LaNbO4 (space group I41/a), (001) surface, 11.7 Å film | GGA-PBE | electron affinity 3.01 eV
Sc2AlN3, (10-10) film, about 8 Å thick ({211} on the underlying cubic axes) | GGA-PBE | electron affinity 3.14 eV
BiInSb2Te6 (space group Cm, monoclinic), nanosheet, thickness 1 layer | PBE+D3(BJ) (remark: doubtful) | electron affinity 4.59 eV
h-MgO (space group P63/mmc), (10-10) surface, 9.1 Å film | HSE06 hybrid DFT | electron affinity 1.93 eV [observed: MgO (Fm-3m): electron affinity = 1 eV]